- CdPb4S2Te3 in Imm2: r2SCAN (remark: doubtful: the cell and its end members may not have kept one structure) enthalpy of mixing ΔH_mix from the Immm end members Pb4CdTe5 and Pb4CdS5 51.59 meV/atom
- CdPb4S3Te2 in Immm: HSE06 (remark: doubtful: the cell and its end members may not have kept one structure) enthalpy of mixing ΔH_mix from the Immm end members Pb4CdTe5 and Pb4CdS5 39.14 meV/atom